[DFT-LDA] LaW₂Si₂C (#123): density of states within about 0.4 eV of the Fermi level = 0.466 states/eV per atom
[optB88-vdW] BaMg₂Zn₂Ge₂ (#166), Sb_Ge, 1 in 8: density of states within about 0.4 eV of the Fermi level = 0.242 states/eV per atom
[DFT (PBEsol)] LaCu₄AsP₂ (#129), neutral V_La, 32-atom cell: density of states within about 0.4 eV of the Fermi level = 0.282 states/eV per atom
[HSE12s] Sc₂WRh₉ (#123), Nb_W, 1 in 4: density of states within about 0.4 eV of the Fermi level = 0.561 states/eV per atom
[r2SCAN meta-GGA] Mg₆AuBi₂ (#189), neutral Mg_Bi, 27-atom cell: density of states within about 0.4 eV of the Fermi level = 0.260 states/eV per atom
[DFT (PBEsol)] Ca₄Au₃Sb (#139), Ni_Au (14-fold site), 1 in 12: density of states within about 0.4 eV of the Fermi level = 0.504 states/eV per atom, spin polarisation near the Fermi level = -3.68 %, largest spin moment on one atom = 0.236 μB
[HSE06 hybrid DFT] PtPdTeSe₃ (#7): density of states within about 0.4 eV of the Fermi level = 0.130 states/eV per atom
[HSE06 hybrid DFT] PdPt2Sb2 (R-3m), Si substituting for Sb, 1 in 14: density of states within about 0.4 eV of the Fermi level = 0.307 states/eV per atom
[vdW-DF-cx] ZrTi3Mn2 (P4/mmm), Fe substituting for Mn, 1 in 8: density of states within about 0.4 eV of the Fermi level = 1.128 states/eV per atom
[HSE06 hybrid DFT] HfPd₁₄Al (#123), neutral V_Pd (site 2 of 5), 32-atom cell: density of states within about 0.4 eV of the Fermi level = 0.670 states/eV per atom
[r2SCAN meta-GGA] L10 TiAl: density of states within about 0.4 eV of the Fermi level = 0.813 states/eV per atom
[HSE06 hybrid DFT] La2Cu3MnGe4 (P-4m2), neutral Mn-on-Ge antisite (site 1 of 3), 30-atom cell: density of states within about 0.4 eV of the Fermi level = 0.234 states/eV per atom, spin polarisation near the Fermi level = 18.52 %, net spin moment of the cell = 18.09 μB, largest spin moment on one atom = 4.411 μB